Relaxed structures from a DFT study of these cases, among others:
- a bilayer of GaSe-type GaInTe2 (Te-In-Ga-Te from the bottom) on GaSe-type GaInTe2 (Te-Ga-In-Te from the bottom) in AbbA BaaB stacking; sites lettered from the bottom, anions in capitals
- a bilayer of GaSe-type GaInTe2 (Te-In-Ga-Te from the bottom) on GaSe-type GaInTe2 (Te-Ga-In-Te from the bottom) in AbbA CbbC stacking; sites lettered from the bottom, anions in capitals
- a bilayer of GaSe-type GaInTe2 (Te-In-Ga-Te from the bottom) on GaSe-type GaInTe2 (Te-Ga-In-Te from the bottom) midway between AbbA BaaB and AbbA CbbC stacking; sites lettered from the bottom, anions in capitals
- a bilayer of GaSe-type GaInTe2 (Te-In-Ga-Te from the bottom) on GaSe-type GaInTe2 (Te-Ga-In-Te from the bottom) in AbbA AccA stacking; sites lettered from the bottom, anions in capitals
- a bilayer of GaSe-type GaInTe2 (Te-In-Ga-Te from the bottom) on GaSe-type GaInTe2 (Te-Ga-In-Te from the bottom) sliding from AbbA BaaB to AbbA CbbC stacking; sites lettered from the bottom, anions in capitals
- a bilayer of GaSe-type GaInTe2 (Te-In-Ga-Te from the bottom) on GaSe-type GaInTe2 (Te-Ga-In-Te from the bottom) with its upper layer shifted 1/6 of the cell's long diagonal from AbbA AccA stacking; sites lettered from the bottom, anions in capitals
- a bilayer of GaSe-type GaInTe2 (Te-In-Ga-Te from the bottom) on GaSe-type GaInTe2 (Te-Ga-In-Te from the bottom) with its upper layer shifted 5/12 of the cell's long diagonal from AbbA AccA stacking; sites lettered from the bottom, anions in capitals
- a bilayer of GaSe-type GaInTe2 (Te-In-Ga-Te from the bottom) on GaSe-type GaInTe2 (Te-Ga-In-Te from the bottom) with its upper layer shifted 7/12 of the cell's long diagonal from AbbA AccA stacking; sites lettered from the bottom, anions in capitals

They can include metastable forms, forms that only their symmetry keeps from distorting, and reference structures, such as a clean host or a free molecule. Many lattices were held, and may come from another functional.

A free-standing sheet (2 Ga, 2 In and 4 Te atoms), relaxed in r2SCAN+rVV10:
8
Lattice="3.6169 -2.0882 0 3.6169 2.0882 0 0 0 28" pbc="T T F"
Te 0 0 6.604
Ga 2.411 0 7.828
In 2.411 0 10.436
Te 0 0 11.89
Te 0 0 16.11
In 4.823 0 17.564
Ga 4.823 0 20.172
Te 0 0 21.396

A free-standing sheet (2 Ga, 2 In and 4 Te atoms), relaxed in r2SCAN+rVV10 with the layers' lateral shift held:
8
Lattice="3.6169 -2.0882 0 3.6169 2.0882 0 0 0 28" pbc="T T F"
Te 0.02 0 6.764
Ga 2.432 0 7.988
In 2.394 0 10.597
Te 7.211 0 12.051
Te 1.228 0 15.949
In 6.046 0 17.403
Ga 6.008 0 20.012
Te 1.186 0 21.236

A free-standing sheet (2 Ga, 2 In and 4 Te atoms), relaxed in r2SCAN+rVV10:
8
Lattice="3.6169 -2.0882 0 3.6169 2.0882 0 0 0 28" pbc="T T F"
Te 0 0 6.981
Ga 2.411 0 8.205
In 2.411 0 10.813
Te 0 0 12.268
Te 2.411 0 15.732
In 0 0 17.187
Ga 0 0 19.795
Te 2.411 0 21.019

A free-standing sheet (2 Ga, 2 In and 4 Te atoms), relaxed in r2SCAN+rVV10 with the layers' lateral shift held:
8
Lattice="3.6169 -2.0882 0 3.6169 2.0882 0 0 0 28" pbc="T T F"
Te 7.221 0 6.95
Ga 2.398 0 8.174
In 2.424 0 10.782
Te 0.013 0 12.236
Te 3.001 0 15.764
In 0.59 0 17.218
Ga 0.616 0 19.826
Te 3.027 0 21.05

A free-standing sheet (2 Ga, 2 In and 4 Te atoms), relaxed in r2SCAN+rVV10 with the layers' lateral shift held:
8
Lattice="3.6169 -2.0882 0 3.6169 2.0882 0 0 0 28" pbc="T T F"
Te 7.23 0 6.922
Ga 2.407 0 8.146
In 2.417 0 10.754
Te 0.003 0 12.208
Te 3.614 0 15.792
In 1.2 0 17.246
Ga 1.21 0 19.854
Te 3.621 0 21.078

A free-standing sheet (2 Ga, 2 In and 4 Te atoms), relaxed in r2SCAN+rVV10 with the layers' lateral shift held:
8
Lattice="3.6169 -2.0882 0 3.6169 2.0882 0 0 0 28" pbc="T T F"
Te 0.007 0 6.957
Ga 2.418 0 8.181
In 2.407 0 10.789
Te 7.225 0 12.242
Te 4.229 0 15.758
In 1.813 0 17.211
Ga 1.802 0 19.819
Te 4.213 0 21.043

A free-standing sheet (2 Ga, 2 In and 4 Te atoms), relaxed in r2SCAN+rVV10:
8
Lattice="3.6169 -2.0882 0 3.6169 2.0882 0 0 0 28" pbc="T T F"
Te 0 0 6.998
Ga 2.411 0 8.221
In 2.411 0 10.83
Te 0 0 12.283
Te 4.823 0 15.717
In 2.411 0 17.17
Ga 2.411 0 19.779
Te 4.823 0 21.002

A free-standing sheet (2 Ga, 2 In and 4 Te atoms), relaxed in r2SCAN+rVV10 with the layers' lateral shift held:
8
Lattice="3.6169 -2.0882 0 3.6169 2.0882 0 0 0 28" pbc="T T F"
Te 7.215 0 6.762
Ga 2.392 0 7.986
In 2.427 0 10.594
Te 0.022 0 12.049
Te 6.006 0 15.951
In 3.601 0 17.406
Ga 3.636 0 20.014
Te 6.047 0 21.238

A free-standing sheet (2 Ga, 2 In and 4 Te atoms), relaxed in rev-vdW-DF2:
8
Lattice="3.6413 -2.1023 0 3.6413 2.1023 0 0 0 28" pbc="T T F"
Te 0 0 6.602
Ga 2.428 0 7.846
In 2.428 0 10.476
Te 0 0 11.948
Te 0 0 16.052
In 4.855 0 17.524
Ga 4.855 0 20.154
Te 0 0 21.398

A free-standing sheet (2 Ga, 2 In and 4 Te atoms), relaxed in rev-vdW-DF2 with the layers' lateral shift held:
8
Lattice="3.6413 -2.1023 0 3.6413 2.1023 0 0 0 28" pbc="T T F"
Te 0.024 0 6.767
Ga 2.451 0 8.011
In 2.407 0 10.641
Te 7.256 0 12.113
Te 1.241 0 15.887
In 6.089 0 17.359
Ga 6.045 0 19.989
Te 1.19 0 21.233

A free-standing sheet (2 Ga, 2 In and 4 Te atoms), relaxed in rev-vdW-DF2:
8
Lattice="3.6413 -2.1023 0 3.6413 2.1023 0 0 0 28" pbc="T T F"
Te 0 0 6.989
Ga 2.428 0 8.232
In 2.428 0 10.862
Te 0 0 12.336
Te 2.428 0 15.664
In 0 0 17.138
Ga 0 0 19.768
Te 2.428 0 21.011

A free-standing sheet (2 Ga, 2 In and 4 Te atoms), relaxed in rev-vdW-DF2 with the layers' lateral shift held:
8
Lattice="3.6413 -2.1023 0 3.6413 2.1023 0 0 0 28" pbc="T T F"
Te 7.27 0 6.956
Ga 2.415 0 8.199
In 2.439 0 10.829
Te 0.013 0 12.302
Te 3.022 0 15.698
In 0.595 0 17.171
Ga 0.619 0 19.801
Te 3.047 0 21.044

A free-standing sheet (2 Ga, 2 In and 4 Te atoms), relaxed in rev-vdW-DF2 with the layers' lateral shift held:
8
Lattice="3.6413 -2.1023 0 3.6413 2.1023 0 0 0 28" pbc="T T F"
Te 7.279 0 6.929
Ga 2.424 0 8.172
In 2.432 0 10.802
Te 0.002 0 12.275
Te 3.639 0 15.725
In 1.209 0 17.198
Ga 1.217 0 19.828
Te 3.645 0 21.071

A free-standing sheet (2 Ga, 2 In and 4 Te atoms), relaxed in rev-vdW-DF2 with the layers' lateral shift held:
8
Lattice="3.6413 -2.1023 0 3.6413 2.1023 0 0 0 28" pbc="T T F"
Te 0.009 0 6.977
Ga 2.436 0 8.22
In 2.422 0 10.85
Te 7.271 0 12.322
Te 4.26 0 15.678
In 1.827 0 17.15
Ga 1.812 0 19.78
Te 4.239 0 21.023

A free-standing sheet (2 Ga, 2 In and 4 Te atoms), relaxed in rev-vdW-DF2:
8
Lattice="3.6413 -2.1023 0 3.6413 2.1023 0 0 0 28" pbc="T T F"
Te 0 0 7.032
Ga 2.428 0 8.275
In 2.428 0 10.906
Te 0 0 12.377
Te 4.855 0 15.623
In 2.428 0 17.094
Ga 2.428 0 19.725
Te 4.855 0 20.968

A free-standing sheet (2 Ga, 2 In and 4 Te atoms), relaxed in rev-vdW-DF2 with the layers' lateral shift held:
8
Lattice="3.6413 -2.1023 0 3.6413 2.1023 0 0 0 28" pbc="T T F"
Te 7.262 0 6.766
Ga 2.407 0 8.01
In 2.444 0 10.64
Te 0.025 0 12.112
Te 6.044 0 15.888
In 3.624 0 17.36
Ga 3.662 0 19.99
Te 6.09 0 21.234

A free-standing sheet (2 Ga, 2 In and 4 Te atoms), relaxed in optB86b-vdW:
8
Lattice="3.6303 -2.0959 0 3.6303 2.0959 0 0 0 28" pbc="T T F"
Te 0 0 6.611
Ga 2.42 0 7.858
In 2.42 0 10.481
Te 0 0 11.958
Te 0 0 16.042
In 4.84 0 17.519
Ga 4.84 0 20.142
Te 0 0 21.389

A free-standing sheet (2 Ga, 2 In and 4 Te atoms), relaxed in optB86b-vdW with the layers' lateral shift held:
8
Lattice="3.6303 -2.0959 0 3.6303 2.0959 0 0 0 28" pbc="T T F"
Te 0.024 0 6.771
Ga 2.444 0 8.017
In 2.399 0 10.641
Te 7.233 0 12.118
Te 1.238 0 15.882
In 6.071 0 17.359
Ga 6.026 0 19.983
Te 1.186 0 21.229

A free-standing sheet (2 Ga, 2 In and 4 Te atoms), relaxed in optB86b-vdW:
8
Lattice="3.6303 -2.0959 0 3.6303 2.0959 0 0 0 28" pbc="T T F"
Te 0 0 6.988
Ga 2.42 0 8.234
In 2.42 0 10.858
Te 0 0 12.337
Te 2.42 0 15.663
In 0 0 17.142
Ga 0 0 19.766
Te 2.42 0 21.012

A free-standing sheet (2 Ga, 2 In and 4 Te atoms), relaxed in optB86b-vdW with the layers' lateral shift held:
8
Lattice="3.6303 -2.0959 0 3.6303 2.0959 0 0 0 28" pbc="T T F"
Te 7.247 0 6.959
Ga 2.407 0 8.205
In 2.433 0 10.829
Te 0.014 0 12.306
Te 3.012 0 15.694
In 0.592 0 17.171
Ga 0.619 0 19.795
Te 3.038 0 21.041

A free-standing sheet (2 Ga, 2 In and 4 Te atoms), relaxed in optB86b-vdW with the layers' lateral shift held:
8
Lattice="3.6303 -2.0959 0 3.6303 2.0959 0 0 0 28" pbc="T T F"
Te 7.257 0 6.928
Ga 2.417 0 8.174
In 2.425 0 10.798
Te 0.002 0 12.276
Te 3.628 0 15.724
In 1.205 0 17.202
Ga 1.214 0 19.826
Te 3.634 0 21.072

A free-standing sheet (2 Ga, 2 In and 4 Te atoms), relaxed in optB86b-vdW with the layers' lateral shift held:
8
Lattice="3.6303 -2.0959 0 3.6303 2.0959 0 0 0 28" pbc="T T F"
Te 0.009 0 6.979
Ga 2.429 0 8.225
In 2.414 0 10.849
Te 7.249 0 12.325
Te 4.247 0 15.675
In 1.821 0 17.151
Ga 1.806 0 19.775
Te 4.226 0 21.021

A free-standing sheet (2 Ga, 2 In and 4 Te atoms), relaxed in optB86b-vdW:
8
Lattice="3.6303 -2.0959 0 3.6303 2.0959 0 0 0 28" pbc="T T F"
Te 0 0 7.034
Ga 2.42 0 8.28
In 2.42 0 10.903
Te 0 0 12.379
Te 4.84 0 15.621
In 2.42 0 17.097
Ga 2.42 0 19.72
Te 4.84 0 20.966

A free-standing sheet (2 Ga, 2 In and 4 Te atoms), relaxed in optB86b-vdW with the layers' lateral shift held:
8
Lattice="3.6303 -2.0959 0 3.6303 2.0959 0 0 0 28" pbc="T T F"
Te 7.239 0 6.769
Ga 2.399 0 8.015
In 2.438 0 10.639
Te 0.025 0 12.116
Te 6.025 0 15.884
In 3.613 0 17.361
Ga 3.652 0 19.985
Te 6.072 0 21.231

A free-standing sheet (2 Ga, 2 In and 4 Te atoms), relaxed in LDA:
8
Lattice="3.5664 -2.0591 0 3.5664 2.0591 0 0 0 28" pbc="T T F"
Te 0 0 6.733
Ga 2.378 0 7.954
In 2.378 0 10.525
Te 0 0 11.977
Te 0 0 16.023
In 4.755 0 17.475
Ga 4.755 0 20.046
Te 0 0 21.267

A free-standing sheet (2 Ga, 2 In and 4 Te atoms), relaxed in LDA with the layers' lateral shift held:
8
Lattice="3.5664 -2.0591 0 3.5664 2.0591 0 0 0 28" pbc="T T F"
Te 0.017 0 6.906
Ga 2.394 0 8.127
In 2.363 0 10.699
Te 7.114 0 12.152
Te 1.208 0 15.848
In 5.958 0 17.301
Ga 5.928 0 19.873
Te 1.172 0 21.094

A free-standing sheet (2 Ga, 2 In and 4 Te atoms), relaxed in LDA:
8
Lattice="3.5664 -2.0591 0 3.5664 2.0591 0 0 0 28" pbc="T T F"
Te 0 0 7.151
Ga 2.378 0 8.373
In 2.378 0 10.945
Te 0 0 12.401
Te 2.378 0 15.599
In 0 0 17.055
Ga 0 0 19.627
Te 2.378 0 20.849

A free-standing sheet (2 Ga, 2 In and 4 Te atoms), relaxed in LDA with the layers' lateral shift held:
8
Lattice="3.5664 -2.0591 0 3.5664 2.0591 0 0 0 28" pbc="T T F"
Te 7.121 0 7.119
Ga 2.365 0 8.34
In 2.389 0 10.912
Te 0.013 0 12.367
Te 2.959 0 15.633
In 0.583 0 17.088
Ga 0.607 0 19.66
Te 2.984 0 20.881

A free-standing sheet (2 Ga, 2 In and 4 Te atoms), relaxed in LDA with the layers' lateral shift held:
8
Lattice="3.5664 -2.0591 0 3.5664 2.0591 0 0 0 28" pbc="T T F"
Te 7.128 0 7.085
Ga 2.372 0 8.306
In 2.384 0 10.878
Te 0.004 0 12.333
Te 3.562 0 15.667
In 1.182 0 17.122
Ga 1.194 0 19.694
Te 3.572 0 20.915

A free-standing sheet (2 Ga, 2 In and 4 Te atoms), relaxed in LDA with the layers' lateral shift held:
8
Lattice="3.5664 -2.0591 0 3.5664 2.0591 0 0 0 28" pbc="T T F"
Te 0.006 0 7.138
Ga 2.383 0 8.359
In 2.375 0 10.931
Te 7.124 0 12.386
Te 4.169 0 15.614
In 1.786 0 17.069
Ga 1.778 0 19.641
Te 4.155 0 20.862

A free-standing sheet (2 Ga, 2 In and 4 Te atoms), relaxed in LDA:
8
Lattice="3.5664 -2.0591 0 3.5664 2.0591 0 0 0 28" pbc="T T F"
Te 0 0 7.204
Ga 2.378 0 8.424
In 2.378 0 10.997
Te 0 0 12.45
Te 4.755 0 15.55
In 2.378 0 17.003
Ga 2.378 0 19.576
Te 4.755 0 20.796

A free-standing sheet (2 Ga, 2 In and 4 Te atoms), relaxed in LDA with the layers' lateral shift held:
8
Lattice="3.5664 -2.0591 0 3.5664 2.0591 0 0 0 28" pbc="T T F"
Te 7.12 0 6.899
Ga 2.366 0 8.12
In 2.387 0 10.691
Te 0.015 0 12.144
Te 5.929 0 15.856
In 3.557 0 17.309
Ga 3.578 0 19.88
Te 5.956 0 21.101

A free-standing sheet (2 Ga, 2 In and 4 Te atoms), relaxed in r2SCAN+rVV10 with the layers' lateral shift held:
8
Lattice="3.6169 -2.0882 0 3.6169 2.0882 0 0 0 28" pbc="T T F"
Te 3.614 2.068 6.853
Ga 2.408 -0.02 8.077
In 2.415 0.017 10.685
Te 3.619 -2.065 12.14
Te 3.615 0.498 15.86
In 1.202 0.505 17.315
Ga 1.209 0.543 19.923
Te 3.62 0.542 21.147
